DFT-r2SCAN predicts that orthorhombic intermetallic Ta₃MnRu₂ (space group Cmmm) has a heat of formation of -0.28 eV per atom.
DFT-r2SCAN predicts that tetragonal scandium ruthenium platinum silicide (Sc₂RuPt₃Si₄) (space group P4̄m2) has a heat of formation of -1.02 eV per atom.
r2SCAN+rVV10 predicts that monoclinic rubidium calcium thorium sulfide (Rb₂CaThS₄) (space group P2/m) has a heat of formation of -2.08 eV per atom.
r2SCAN+U+rVV10 gives monoclinic rubidium gallium titanium bromide (Rb₂GaTiBr₆) (space group P2₁/c) a heat of formation of -1.49 eV per atom.